First-principles data

Within r²SCAN, Zr3Fe4Ge4 (Immm) is found to have a maximum local magnetic moment of 2.43 Bohr magnetons, a Js of 0.00 T, an abs(P(EF)) of 0.00 % and an E(lowest non-FM order) − E(FM) of -8 meV per magnetic atom.

tetragonal NpRh4Zn3 (P4/mmm) was studied in r²SCAN, where its maximum local magnetic moment equals 2.80 Bohr magnetons, its Js equals 0.27 T, its abs(P(EF)) equals 63 % and its E(lowest non-FM order) − E(FM) equals 20 meV per magnetic atom.